Calculated properties

PBEsol run on RuNi3GeSi3 in R3 finished: heat of formation = -0.5 eV/atom
rVV10 run on InSbS2 in R3m finished: heat of formation = -0.4 eV/atom